Q: What does PBE0-D3(BJ)//ωB97X-D3(BJ) give for the gas-phase dissociative electron attachment e⁻ + RuH(PF3)4 → Ru(PF3)4⁻ + H (remark: not checked against measurements)?
A: The thermodynamic threshold energy at 0 K is -0.19 eV.

Task: estimate the HSE06 result for Si on C's site in 4H-SiC (space group P63mc) (4H polytype, charge +1, spin 1/2, on the quasi-cubic site of C, about C1 symmetry, nucleus: Si with 4 C at 1.88 to 1.91 Å, 4.8 Å from the atom with the most spin).
Answer: net spin within the atom's Voronoi cell 0.016 electrons, local s-channel spin population (PAW-sphere projection) -0.001 electrons, p-orbital spin population in the atom's PAW sphere 0.009 electrons and d contribution to the site's PAW-sphere spin magnetisation 0.007 electrons

Q: What does HSE06 give for the complex formed by the aluminum vacancy and a chlorine dopant on an oxygen site (V$_\text{Al}$–Cl$_\text{O}$) in sapphire (Al$_{2}$O$_{3}$) (q = +1, S = 1/2, approximately C1 symmetry) (remark: the ground state is unsure)?
A: The total spin population on the Al atoms is 0.00 electrons, the total spin population on the Cl atoms is 0.18 electrons and the total spin population on the O atoms is 0.82 electrons.

Task: estimate the ωB97X-D3(BJ) result for gaseous Te(CF3)⁺ (triplet, cation of: (trifluoromethyl)tellurium).
Answer: Hirshfeld charge q(Te) 0.83 e, CF3 Hirshfeld charge 0.17 e, net Hirshfeld spin population at the Te site 1.95 and Hirshfeld α − β electron population of the CF₃ ligand 0.05

Task: estimate the ωB97M-V/C-PCM//B3LYP-D4 result for the aqueous cleavage of the Si-O bond of Si(CH2SiH3)(OH)2-OSiH3 (a cluster model of a low-k film or a silane's monolayer) by HF with H3O⁺ (1 M pre-complexed etchant, +3 explicit H2O, associative route) (remark: this method missed its lab check; the change with temperature is unreliable).
Answer: common logarithm of the transition-state theory (TST) rate per bond per second with 1 molar pre-associated etchant at 80 °C 1.5

Q: What does HSE06 on r2SCAN geometries give for an In atom (neighbours O at 2.13, 2.13, 2.14, 2.17 and 2.19 Å; nearest metal In at 3.22 Å; 4.53 Å from the defect) at an O vacancy (charge +1; the missing O was bonded to 2 Ga and 1 Zn; nearest metals Ga at 1.8 Å, Zn at 2.0 Å, In at 2.5 Å, Ga at 3.0 Å and Zn at 3.2 Å) in In-Ga-Zn oxide (amorphous, 2:3:1 metal atomic ratio) (remark: a learned potential made the glass; it may ionize in a larger cell; this form is never the stable one in HSE06)?
A: The l = 0 component of the spin population in the atom's PAW augmentation sphere is 0.006 electrons, the p-orbital spin population in the atom's PAW sphere is 0.002 electrons and the l = 2 spin population in the atom's PAW augmentation sphere is 0.001 electrons.

Q: What does r2SCAN+rVV10 give for the reaction MoO2Cl2 → MoO2Cl* + Cl* on H-terminated Ru(0001) with one H atom in every fcc hollow (in-plane cell area 1.01 nm²) (remark: this method missed its lab check on barriers; a lower path may exist)?
A: The activation barrier relative to the adsorbed state is 0.95 eV and the TS energy relative to separated reactants is 0.47 eV.

Q: What does r2SCAN+rVV10 give for the band of the symmetric C-H stretch of CH3 bonded to Si (2 modes per cell) at the reacting site after the step O-H* + SiMe3Cl → O-SiMe2Cl* + CH4 on α-cristobalite SiO$_{2}$(101) slab bearing 4.9 single silanols (≡Si-OH) per square nanometer of surface (1.6 nm² per periodic cell) (remark: such values missed their lab check in r2SCAN+rVV10; the product may have lower forms)?
A: The ω$_{harm}$ (intensity-weighted mean) is 3014 cm^-1, the fundamental frequency in the Morse oscillator model is 2889 cm^-1 and the harmonic band position after H → D exchange is 2166 cm^-1.

Q: What does PBE0-D3(BJ)//ωB97X-D3(BJ) give for gaseous SF2 (name: sulfur difluoride) (remark: this method's mean absolute error is over its lab check's limit)?
A: The EA_adiab is 1.58 eV.

Q: What does PBEsol on rescaled r2SCAN geometries give for one additional O atom incorporated in an amorphous Ir$_{45}$Ta$_{55}$ matrix (mean over cells, most stable site half filled in equilibrium with ideal triplet O2 gas) (remark: not checked against measurements; a site's energy may be too low, if the glass itself settled; a learned potential made the glass)?
A: The base-10 logarithm of the gas pressure in bar at 25 °C is -109.6, the base-10 logarithm of the gas pressure in bar at 100 °C is -85.6 and the base-10 logarithm of the gas pressure in bar at 400 °C is -43.3.

Task: estimate the r²SCAN result for the complex formed by the lithium interstitial and a substitutional boron atom (Li$_\text{i}$–B$_\text{Si}$) in Si-I (charge 0, C3v symmetry, local vibrational mode: the highest of 2, mainly a stretch of Si-B).
Answer: harmonic vibrational wavenumber 650 cm^-1, ω$_{harm}$ (64-site cell, 1 k-point) 638 cm^-1, harmonic vibrational frequency with the defect's ¹¹B replaced by ¹⁰B 676 cm^-1, harmonic frequency with ⁶Li replacing ⁷Li at the defect's Li site 653 cm^-1 and harmonic frequency with one ²⁸Si atom 2.09 Å from the defect's B replaced by ³⁰Si 648 cm^-1

Task: estimate the harmonic transition-state theory on RPBE//rev-vdW-DF2 result for the reaction Ti(NH)I2* → TiNI2* + H* on N/Ti-terminated TiN(100).
Answer: 200 °C forward rate constant, log10(k/s⁻¹) -0.5, 300 °C forward rate constant, log10(k/s⁻¹) 1.8, 400 °C forward rate constant, log10(k/s⁻¹) 3.4 and log10 of the reverse rate constant in s⁻¹ at 300 °C, per site at unit coverages 7.4

Task: estimate the rev-vdW-DF2//r2SCAN+rVV10 result for the reaction [C4H10N]H* + HfCp(NMe2)3 → [C4H10N]Hf(C5H5)(NMe2)2* + HNMe2 (HfCp(NMe2)3 = (cyclopentadienyl)tris(dimethylamido)hafnium) at a full inhibitor layer of butylamine (bound by BuNH2 → C4H11N*; 1.7 per nm²) on amorphous Si$_{3}$N$_{4}$ with surface densities of 4.3 NH$_{2}$ and 4.3 NH per nm² (in-plane cell area 1.16 nm²) (remark: not checked against measurements; a product has no bond to the surface, and might desorb; its edge-sharing tetrahedra may be unusually reactive; one patch of a glass that a learned potential made; other bonds change too; the slab has a lower form).
Answer: reaction energy from the separated reactants to the adsorbed products -0.51 eV and reaction energy to the fully separated products, referenced to the separated reactants -0.19 eV

Task: estimate the r²SCAN result for the 13 O atoms (those within 4 Å of the defect) at an O vacancy holding one H (charge +1; as H on metal; the missing O was bonded to 4 In; nearest metals In at 2.0 Å, In at 2.5 Å, In at 2.6 Å, In at 3.0 Å and In at 3.7 Å) in In$_{2}$O$_{3}$ in the amorphous phase (remark: not checked against measurements; a learned potential made the glass; without the cell's charged background, about 0.2 eV higher per unit of positive charge).
Answer: mean O 1s ΔBE (initial state, same atoms, defective minus defect-free) 0.07 eV

Q: What does CCSD(T)//ωB97X-D3(BJ) give for gaseous GeF3Cl (name: chlorotrifluorogermane)?
A: The IP_vert is 13.45 eV.

Task: estimate the r²SCAN result for the 11 non-hydroxyl O atoms (those within 4 Å of the defect) at interstitial H (charge -1; as a hydroxyl; nearest metals Zn at 2.6 Å, Zn at 2.7 Å, In at 2.7 Å, In at 2.9 Å and Zn at 3.4 Å) in amorphous InGaZnO4 (remark: not checked against measurements; a learned potential made the glass; it may ionize in a larger cell; metals trap two of the electrons, and in HSE06 such forms are almost never as stable as charge +1; without the cell's charged background, about 0.2 eV higher per unit of positive charge).
Answer: mean O 1s ΔBE (initial state, same atoms, defective minus defect-free) -0.04 eV

Q: What does RPBE give for Ta_Al–V_Al defect complex in Al$_{3}$Ta (space group I4/mmm) (Al3Ti-type structure) (remark: the same calculation in r2SCAN missed its lab check on diffusion in compounds)?
A: The effective E$_{f}$ of the defect in stoichiometric material at 300 °C is 2.24 eV.

Task: estimate the LAK on r2SCAN geometries result for R3m-phase InGaZnO$_{4}$ doped on the In site at Ge/(Ge + In) = 25 at.% (3.1×10²¹ Ge atoms/cm³) (crystalline, Ga and Zn in distinct layers, ordered neutral dopants, lattice constants fixed at pristine r2SCAN values, SOC neglected) (remark: not checked against measurements).
Answer: v$_{doped}$/v$_{undoped}$ (band velocity at the Fermi surface, supercell folding corrected) 0.99, Bloch spectral weight of the unfolded band at the Fermi level E$_{F}$ 90 %, contribution of germanium orbitals to the band on the Fermi surface (FS) 7.9 % and pre-doping band weight on the replaced atom at E$_{F}$ 5.9 %

Task: estimate the r²SCAN result for an extra Sn atom in amorphous Si3N4 (charge +4, Fermi level at mid-gap, mean over cells' lowest sites) (remark: not checked against measurements; a learned potential made the glass; charge or spin leaves the guest in some cells; an electronic state is unsure; the guest binds to a flaw of the glass in some cells).
Answer: heat of solution relative to bulk Sn 6.93 eV and incorporation energy relative to an isolated Sn atom 3.80 eV

Q: What does ωB97M-V//r2SCAN+rVV10 give for the reaction AlH* + F* + H2(g) → AlH2* + HF(g) at a top Al atom (originally bonded to 5 F) on α-AlF$_{3}$(01-12) (CN = 5 site) (1.92 nm² slab cell) (remark: not checked against measurements; a state may be metastable)?
A: The energy change on ligand uptake is 2.25 eV.

Q: What does B2GP-PLYP-D3(BJ)//ωB97X-D3(BJ) give for the gas-phase ion-pair formation e⁻ + AsO2F → AsOF⁺ + O⁻ + e⁻ (remark: not checked against measurements)?
A: The thermodynamic threshold energy at 0 K is 12.65 eV.

Q: What does ωB97M-V/SMD//B3LYP-D4 give for Zr(OH)$_{3}$–OZr(OH)$_{3}$ + H2O (aqueous Zr–O cleavage assisted by NH$_{3}$, ZrO$_{2}$ cluster model) (3 more waters included explicitly, 1 mol dm⁻³ etchant, proceeds by hydrolysis) (remark: this method missed its lab check; in ωB97M-V/SMD it lies below a neighboring minimum, so is no barrier from that side; includes the metal's uptake of water; the metal may hold too few waters; forms with a further bridge, which can be much lower, were left out)?
A: The ΔG$_{TS}$ relative to the free reactants for Zr–O bond scission at 25 °C is -18.6 kJ mol⁻¹.

Task: estimate the transition-state theory on r2SCAN+rVV10 (no better than guessing on published processes) result for the initial uptake of MoCl5 after the inhibitor pyridine (100 Pa; a full layer wherever it stays) on bare Mo(110) vs. amorphous Si$_{3}$N$_{4}$, NH$_{2}$ and NH densities 4.3 and 4.3 nm⁻² (P$_{prec}$ = 10 Pa) (remark: this method missed its lab check on sticking probabilities; first steps on ideal surfaces, not a film's selectivity; one patch of a glass that a learned potential made; the limits are for a further step that takes 1 s or no time; the slab has a lower form; this approach missed its lab check on selectivity; uptake on Mo(110) may be too high; uptake on Si3N4 may be too high).
Answer: lower bound on log10 of the ratio of uptake rates, Mo(110) to Si$_{3}$N$_{4}$, at 550 °C -4.1 and upper limit of the log10 uptake-rate ratio Mo(110)/Si$_{3}$N$_{4}$ at 550 °C 0.5

Q: What does r²SCAN give for aluminum diffusing by the vacancy mechanism in TaB$_{2}$ (space group P6/mmm) (substituting for Ta, as a complex with a vacant Ta site) (remark: this method missed its lab check; the ideal crystal is unstable in this method)?
A: The Q at fixed vacancy concentration is 5.14 eV.